First-principles data

formula; space group; case; functional; remark; result
amorphous In-Ga-Zn oxide (In:Ga:Zn = 1:3:2); -; 12 In atoms, defect-free, quenched sample 5; r²SCAN with semicore states; "such values missed their lab check, which had only other elements; a learned potential made the glass"; "mean size of the quadrupole coupling C_Q of ¹¹⁵In (over all) 210 MHz; mean size of the quadrupole coupling C_Q of ¹¹⁵In (over the 7 bonded to 5 O) 230 MHz; mean size of the quadrupole coupling C_Q of ¹¹⁵In (over the 5 bonded to 6 O) 181 MHz"
otherwise H-saturated Si(110); -; "reaction SiH2Cl* → SiH* + HCl(g) (elimination from an adsorbed fragment; the group's Cl leaves with one of its own H atoms) at two bonded surface atoms (Si-SiH2Cl and Si-H), 1.25 nm² cell"; r²SCAN+rVV10; not checked against measurements; "reaction energy (to the separated products) 3.03 eV; reaction energy (to the adsorbed products, before desorption) 2.73 eV; desorption energy of the gaseous product 0.30 eV"
B2 ScAg; Pm-3m; -; TASK; not checked against measurements; "Fermi surface area summed over both spins 31.5 Å⁻²; mean Fermi velocity 6.60 ×10⁵ m/s; density of states at the Fermi level 0.615 states/(eV atom)"
2-atom Cu cluster on bare bixbyite In2O3(111); -; -; r²SCAN+rVV10; "this method missed its lab check; reactions weren't searched for, so a lower one may exist"; energy of a form that breaks surface bonds, relative to the lowest intact form -0.24 eV
non-crystalline Al2O3 with 7.2 surface OH groups per square nanometer; -; "reaction W(CO)6 → W(CO)5* + CO at a full inhibitor layer of (dimethylamino)trimethylsilane (bound by SiMe3(NMe2) + H* → SiC3H9* + C2H7N; 2.7 per nm²), 1.11 nm² cell, gas at 10 Pa"; transition-state theory on ωB97M-V//r²SCAN+rVV10; "not checked against measurements; one patch of a glass that a learned potential made; the slab has a lower form; with estimated vibrations"; "log10 of the net rate per site in s⁻¹, ignoring competing reactions (150 °C) -26.6; log10 of the net rate per site in s⁻¹, ignoring competing reactions (250 °C) -21.7; log10 of the net rate per site in s⁻¹, ignoring competing reactions (350 °C) -18.3"
TiC (100), bare; -; "HfCl4 adsorbed on a full inhibitor layer of butanethiol (bound by BuSH → C4H9S* + H*; 2.5 per nm²), 1.21 nm² cell"; r²SCAN+rVV10; not checked against measurements; molecular adsorption energy (negative if bound) -2.56 eV
O dangling bond with three Hf back bonds close to the interface of amorphous HfO2 on monolayer WS2; -; 1.5 Å into the amorphous HfO2 from interface 2; HSE06+D3(BJ); "one site in one model; this method missed its lab check"; isotropic O-17 hyperfine coupling of the atom with the most spin (charge state 0) -56.4 MHz
P in place of Ru at the RuAl(110) / TaN(0001) (WC-type, Ta-terminated) coincidence interface; -; one solute atom per 1.51 nm², matched at 6:10 surface cells, rotated by 24.7°, TaN strained by 1.6% and -0.5%; DFT-r2SCAN; "not checked against measurements; an idealized interface, with no sites tried inside the TaN; a lower, rearranged form isn't counted; its electronic state is unsure; the host has moments that may be an artifact; the conductor would break within itself first"; free-surface segregation energy from a substitutional site in bulk RuAl (negative if bound) (solute on the TaN fracture surface) -3.14 eV
H interstitial close to the Si(001)/Si4O5N2 interface; -; 8.2 Å into the Si from interface 2, bonded to 2 Si at charge +1, bonded to 1 Si at charge -1; HISS; "one site in one model; the same calculation in HSE06 missed its lab check"; effective correlation energy U (charge 0) -0.12 eV
4H-SiC; -; N–C defect pair (N_i–C_i), 4H polytype, charge 0, spin 1/2, about C1 symmetry, nucleus: Si with 4 C at 1.85 to 1.91 Å, 2.44 Å from the atom with the most spin, mean of 2 alike; r²SCAN on HSE06 geometries; "this charge is never the stable one; the isotropic part lacks core polarization"; "isotropic ²⁹Si hyperfine coupling a -47.3 MHz; axial ²⁹Si hyperfine coupling b (A∥ = a + 2b) -3.83 MHz"
NbAl3; I4/mmm; 0.2 at.% excess Al, D022 structure; PBEsol + transition-state theory with r²SCAN vibrations; "the same calculation in r2SCAN missed its lab check on diffusion in compounds; leaves out a mechanism that could be faster; a lower path may exist"; "Arrhenius activation energy at 300 °C of the net-transport (not tracer) diffusivity of Nb (in the basal plane) 4.36 eV; log10 of the net-transport (not tracer) diffusivity of Nb in cm²/s at 100 °C (in the basal plane) -60.7; log10 of the net-transport (not tracer) diffusivity of Nb in cm²/s at 300 °C (in the basal plane) -40.2; log10 of the net-transport (not tracer) diffusivity of Nb in cm²/s at 400 °C (in the basal plane) -34.5"
reaction Ru(OH)F4* + H* → RuF4* + H2O* on the Ru(0001) surface; -; -; rev-vdW-DF2; this method puts whole depositions too far uphill; reaction energy (each species adsorbed separately) 0.35 eV